DFT results

Within r2SCAN, W2Be17 (space group R-3m) is found to have a Be–Be nearest-neighbor distance of 2.07 Å and a shortest W–Be distance of 2.53 Å.
Al₁₅AuLa₅Pt₄ (space group I4mm, No. 107) was studied in r2SCAN, where its color coordinate L* equals 79, its color coordinate a* equals 3, its b* (CIELAB color) equals 4 and its CIELAB chroma C* equals 5.
AgBS₂ (space group C2/c, No. 15) was studied in r2SCAN with spin–orbit coupling, where its r2SCAN-calculated gap including spin-orbit effects equals 1.69 eV.
Within HSE06, AsBePSn (space group Cc, No. 9) is found to have a calculated band-gap energy of 1.4 eV.
DyNiSb₂ (space group P4/nmm, No. 129) was studied in r2SCAN, where its Bader partial charge averaged over Dy sites equals 1.59 e, its Bader partial charge averaged over Ni sites equals -0.39 e and its Bader partial charge averaged over Sb sites equals -0.60 e.
Within r2SCAN+rVV10, Rb4Ag2BiSb (space group Amm2) is found to have a 4p-projected electron count per Rb site in the occupied bands of 6.0, a barycentre of the filled part of the Rb 4p band referenced to the valence band edge Ev of -11.96 eV, a 4d-projected electron count per Ag site in the occupied bands of 9.9, a barycentre of the filled part of the Ag 4d band referenced to the valence band edge Ev of -3.82 eV, a 6s-projected electron count per Bi site in the occupied bands of 1.8 and a barycentre of the filled part of the Bi 6s band referenced to the valence band edge Ev of -9.64 eV.
AgBa₂Si₃Zn₄ (space group P-4m2, No. 115) was studied in r2SCAN, where its real dielectric function ε1(633 nm) equals 6.6 and its absorptive part ε2 of the complex permittivity for 633 nm light equals 23.
Ir₅Nb (space group Cmmm, No. 65) was studied in r2SCAN, where its real dielectric function ε1(633 nm) equals -4.0 and its absorptive part ε2 of the complex permittivity for 633 nm light equals 41.
Cs2NbSBr5 (space group I4mm) was studied in r2SCAN+rVV10 shifted to the HSE06 gap, where its calculated offset of the absorption onset above the band gap equals 0.46 eV, its direct optical absorption onset E_onset at 10 μm⁻¹ equals 3.28 eV, its direct absorption coefficient at 589 nm equals 0.00 per μm and its photovoltaic efficiency limit of a 0.5 μm film from direct optical transitions equals 7.3 %.
Within r2SCAN+rVV10, C₅H₉NO₆S (space group P-1, No. 2) is found to have an effective mass mn* for electrons 8° away from the a axis of 3.1 m0, an electron m* at 6° relative to [111] of 11 m0 and an electron m* at 4° relative to [01−1] of 42 m0.
NiPd₄Pt (space group C2/m, No. 12) was studied in r2SCAN, where its formation enthalpy equals 0.0 eV per atom.
Within r2SCAN, O₁₁P₂W₂ (space group P2₁/m, No. 11) is found to have an electronic band gap at the r2SCAN level without SOC of 2.77 eV.
Within r2SCAN, Ni₄PtTi (space group F-43m, No. 216) is found to have a R at λ = 450 nm of 64 %, a R at λ = 550 nm of 63 %, a R at λ = 633 nm of 63 % and a R at λ = 650 nm of 63 %.
Within r2SCAN, Co₃Pt₁₂V (space group P4/mmm, No. 123) is found to have a shortest Co–Pt distance of 2.72 Å, a Pt–Pt nearest-neighbor distance of 2.73 Å and a shortest V–Pt distance of 2.73 Å.
Within r2SCAN, CuInTiSe3 (space group P21/m) is found to have an elastic stiffness constant C46 of 3.5 GPa.
In₂Se₄Sr (space group Cccm, No. 66) was studied in HSE06, where its calculated Eg^dir equals 2.74 eV and its calculated energy gap including spin-orbit interaction equals 2.61 eV.
Within r2SCAN+rVV10 shifted to the HSE06 gap, C₈H₈N₂O₄S₂ (space group P-1, No. 2) is found to have a RI (long-wavelength limit) of 1.73, an ion-clamped dielectric constant of 2.99, a RI at 589 nm of 1.76, a long-wavelength birefringence of 0.207, a Δn(589 nm) of 0.233 and an Abbe no. of 30.
Within r2SCAN, LaNiRhSnAs (space group P4/nmm) is found to have a ρλ figure of merit along the worst transport axis of 25.8 ×10⁻¹⁶ Ω m².
Within r2SCAN, BiInO₃ (space group Pcca, No. 54) is found to have a formation enthalpy of -1.5 eV per atom.
AsCoLiO₄ (space group P2₁/m, No. 11) was studied in r2SCAN+U, where its net magnetization equals 0.0 μB per atom.
Mn2ScInO6 (space group R3) was studied in r2SCAN+U, where its electron mass m* in the basal (ab) plane equals 2.3 m0 and its effective electron mass in the c direction equals 1.3 m0.
Ni₄Sc₅Y (space group P4/mmm, No. 123) was studied in r2SCAN, where its Vzz at the Y nucleus equals -10.8 ×10²¹ V/m² and its asymmetry parameter η of the Y EFG tensor equals 0.00.
Within r2SCAN, AcIrZn (space group P6₃/mmc, No. 194) is found to have a DOS at EF with SOC of 0.54 per eV per atom.
Within r2SCAN, Ag₄BaLa (space group Pmmm, No. 47) is found to have a Ba 5d PDOS at EF (states/eV/Ba atom) of 0.94, a La 5d PDOS at EF (states/eV/La atom) of 1.83, a La 4f PDOS at EF (states/eV/La atom) of 0.19 and an Ag 4d PDOS at EF (states/eV/Ag atom) of 0.043.
Within r2SCAN, Na₂S₄TiU (space group P2/m, No. 10) is found to have a formation enthalpy of -1.7 eV per atom.
EuGeLi₂O₂S₂ (space group C2, No. 5) was studied in r2SCAN, where its volume magnetization μ0M equals 0.61 T.
TlReO2F4 (space group P-421m) was studied in r2SCAN with spin–orbit coupling, where its VB spin splitting equals 5 meV and its SOC-induced conduction-band spin splitting equals 47 meV.
Within r2SCAN, Ac₃Mg₂O₉V (space group P-3m1, No. 164) is found to have a valence-band hole effective mass within the ab plane of 1.4 m0 and a hole effective mass along [001] of 8.3 m0.
Within r2SCAN, Ta2Se2S (space group P21/m) is found to have a calculated energy gap including spin-orbit interaction of 0.00 eV.
Within r2SCAN+rVV10, Ag₂BiCl₆Cs (space group R3, No. 146) is found to have a ΔE(VB1–VB2) of 0.00 eV.
Within r2SCAN, Ag₂NbZn₃ (space group P4/mmm, No. 123) is found to have a Bader partial charge averaged over Nb sites of 0.56 e, a Bader partial charge averaged over Ag sites of -0.25 e and a Bader partial charge averaged over Zn sites of -0.02 e.
KSr3(CO3)4 (space group R32) was studied in r2SCAN, where its Sr 4d PDOS at EF (states/eV/Sr atom) equals 0.063, its C 2p PDOS at EF (states/eV/C atom) equals 0.002 and its O 2p PDOS at EF (states/eV/O atom) equals 1.01.